Computed values

formula & case & method & remark & initial slope dρ_H/dB of the ordinary Hall resistivity for B ∥ a at 295 K (negative if electron-like) [×10⁻¹⁰ m³/C] & ordinary RH (B ∥ b, B → 0, 295 K) [×10⁻¹⁰ m³/C] & low-field ordinary Hall coefficient RH at 295 K for B ∥ c [×10⁻¹⁰ m³/C] & ordinary ⟨RH⟩ (295 K, B → 0, orientation average) [×10⁻¹⁰ m³/C] \\
\hline
MnP-type WP & r2SCAN-relaxed structure, b < a < c & LAK + Boltzmann transport with a constant mean free path & the same calculation in r2SCAN missed its lab check; so anisotropic that a polycrystal's value can lie far from the mean & -3.33 & -6.40 & 3.56 & -2.06 \\